Simulation summary

- Ga5NPAs3 (No. 8): PET-OMat-S (machine-learned potential) ΔH_f -0.27 eV atom⁻¹
- CsRbPbBrI3 (No. 44): GGA-PBEsol ΔH_f -1.35 eV atom⁻¹
- TiV2 (No. 65): RPA@r2SCAN ΔH_f 0.06 eV atom⁻¹
- YBi3O2S4 (Cm): GGA-PBEsol ΔH_f -1.16 eV atom⁻¹